DFT results

Compound  Symmetry  Case  Method  Surface formation energy [J/m²]
ZrFeSb  F-43m  (331) surface  DFT (r2SCAN)  1.5
(0 1 -1)-oriented PdNi7Si8 surface  No. 2  NM calculation  DFT (PBEsol)  1.9